First-principles data

LDA run on orthorhombic potassium cyanide [Pmmn, #59] finished: incompressibility = 22 GPa; vs experimental value: KCN (cubic, Fm-3m): bulk modulus = 14.3 GPa (single crystal, 298 K, derived from single-crystal elastic constants)